HISS gives an Al substitutional on Ga complexed with the O vacancy in beta-Ga2O3 (on the O site with 3 Ga neighbours at a mean 1.91 Å and the Ga site with 6 O neighbours at a mean 2.00 Å, net spin 1 μB at charge +1 and 0 μB at charge 0, in a metastable form at charge 0) (remark: one charge is never the lowest (negative U); the pair isn't bound at some charges; one vibration describes it poorly; the host also self-traps holes; such barriers missed their lab check, and real ones can be far lower) a classical hole capture barrier at charge 0 from the configuration coordinate diagram of 0.42 eV and a Marcus barrier for valence-band hole capture by the 0 charge state of 0.39 eV.
r²SCAN+rVV10 gives the etch step (*Ge)2(*GeH)Si(OH) + HF(g) → (*Ge)(*GeH)SiF(OH) + *GeH (HF breaking the Si-Ge back bond) on Si0.5Ge0.5(100) with each Si–Ge dimer capped by OH at Si and H at Ge, alternating sides along the row (at the Si that starts bonded to O at 1.66, Ge at 2.38, Ge at 2.39 and Ge at 2.46 Å, whose 2.38 Å bond breaks, 1.22 nm² cell) (remark: its k-points omit Γ, so the gap may be too wide; one random arrangement of the alloy) an E_HOMO − E_vac of the slab before reaction of -4.72 eV and a vacuum-referenced lowest unoccupied eigenvalue of the slab prior to the step of -3.23 eV.